Simulation summary

With DFT (PBEsol), we obtain for the P-substituted Σ5 (210)[001] STGB (Ni site) of CsCl-type NiAl (solute concentration per unit boundary area: 1.36 nm⁻²) (remark: not checked against measurements) a segregation energy at the most favorable site relative to the corresponding bulk NiAl site, negative if segregating of -1.38 eV.